| Crystal | Case | Method | Remark | Reaction energy of the ligand uptake step [eV] |
|---|---|---|---|---|
| SnF4(001) | reaction Sn(CH3CN)* + CH3CN(g) → Sn(CH3CN)2* at a top Sn atom (originally bonded to 6 F), 1.65 nm² cell | r²SCAN+rVV10 | not checked against measurements; a state may be metastable | -0.68 |
| CdF2(111) | reaction Cd* + F* + HBr(g) → CdBr* + HF(g) at a top Cd atom (originally bonded to 7 F), 1.50 nm² cell | RPBE//r²SCAN+rVV10 | not checked against measurements | -0.73 |
| 3/4-ML F-covered AlN(0001) (ML = one F per top Al) | reaction Al(OCH3)* + F* + Si(CH3)3(OCH3)(g) → Al(OCH3)2* + SiF(CH3)3(g) at a top Al atom (originally bonded to 3 N and 3 F), 1.33 nm² cell | ωB97M-V//r²SCAN+rVV10 | not checked against measurements; a state may be metastable; the polar slab has an unscreened field | -0.65 |
| β-ZrF4(100) with one extra ZrF4 unit | reaction Zr(OH)3* + F* + H2O(g) → Zr(OH)4* + HF(g) at the added Zr atom (originally bonded to 6 F), 1.54 nm² cell | r²SCAN+rVV10 | not checked against measurements | 0.30 |
| GaF3(01-12) with one added GaF3 unit | reaction Ga* + F* + Ga(NMe2)3(g) → Ga(NMe2)* + GaF(NMe2)2(g) at the added Ga atom (originally bonded to 6 F), 2.01 nm² cell | rev-vdW-DF2//r²SCAN+rVV10 | not checked against measurements; a state may be metastable | -1.14 |
| clean Y2O3(111) surface of the bixbyite phase | reaction YCl3* + PMe3(g) → YCl3(PMe3)* at a top Y atom (originally bonded to 5 O), 1.94 nm² cell | r²SCAN+rVV10 | not checked against measurements; a state may be metastable | -0.31 |
| sixfold-coordinated site on the α-AlF3 (01-12) surface | reaction Al* + F* + H(Me2amd)(g) → Al(Me2amd)* + HF(g) (Me2amd = N,N'-dimethylacetamidinate) at a top Al atom (originally bonded to 6 F), 1.92 nm² cell | rev-vdW-DF2//r²SCAN+rVV10 | not checked against measurements | -0.82 |
| amorphous SiO2 bearing 1.4 free OH groups per nm² | reaction Si(OiPr)2* + iPrOH(g) → Si(OiPr)3* + H* (on O) at a top Si atom (originally bonded to 4 O), 1.45 nm² cell | HSE06-D3(BJ)//r²SCAN+rVV10 | not checked against measurements; a state may be metastable; another Si also takes a fifth neighbour, which the equation doesn't show; one patch of a glass that a learned potential made; the site is in a strained three-membered ring; the surface is metastable, as it has a lower form | -0.66 |